First-principles data

At the DFT (PBE) level, Ge substituting for Si (4-fold site) in Si3Se2O4 in C2 (1 in 9) shows a substitution energy of 1.77 eV.
According to AM05, a Zr substitutional on Hf in Hf$_2$CN in R$\bar{3}$m (1 in 14) (remark: doubtful: it includes the strain energy of another functional's geometry) has a substitution energy of 0.16 eV.
At the r2SCAN meta-GGA level, a Hg substitutional on In in YScInN$_3$ in P3m1 (1 in 4) shows a substitution energy of 3.54 eV.
According to r2SCAN meta-GGA, an As substitutional on Te (site 2 of 3) in Bi$_2$Sb$_2$Se$_3$Te$_3$ in R3m (1 in 12) (remark: doubtful: it includes the strain energy of another functional's geometry) has a substitution energy of 0.96 eV.
At the WC level, a Sn substitutional on In in Y$_2$InN$_3$ in I4/mmm (1 in 5) (remark: doubtful: it includes the strain energy of another functional's geometry) shows a substitution energy of 0.66 eV.
At the SevenNet-l3i5 (machine-learned potential) level, an As substitutional on O in ordered Sr$_{0.5}$Ca$_{0.5}$O in R$\bar{3}$m (1 in 14) shows a substitution energy of 6.26 eV.
According to PBE+D3(BJ), a Sb substitutional on Se (next to 1 Cd and 3 Zn) in CdZnSSe in P3m1 (1 in 8) (remark: doubtful: it includes the strain energy of another functional's geometry) has a substitution energy of 2.28 eV.
At the PET-OMat-S (machine-learned potential) level, a Bi substitutional on Te (site 3 of 3) in ordered RbTe$_{0.5}$S$_{0.5}$ in P3 (1 in 9) shows a substitution energy of 1.73 eV.
According to PET-OMAD-S (machine-learned potential), a Sn substitutional on Ta (site 2 of 2) in ordered Ta$_{0.75}$Nb$_{0.25}$C in Cmmm (1 in 12) has a substitution energy of 5.27 eV.
According to PBE+D3(BJ), Zn substituting for Ga in zinc-blende GaSb in F-43m (1 in 16) (remark: doubtful: it includes the strain energy of another functional's geometry) has a substitution energy of 0.38 eV.
At the DFT (PBEsol) level, a Sb substitutional on Se (next to 3 Hg and 1 Zn) in ordered Hg$_{0.5}$Zn$_{0.5}$Se in P3m1 (1 in 16) shows a substitution energy of 1.38 eV.
According to DFT (PBE), an Au substitutional on Zn (site 2 of 2) in Zn$_2$InAl$_3$O$_8$ in Cm (1 in 4) has a substitution energy of 4.78 eV.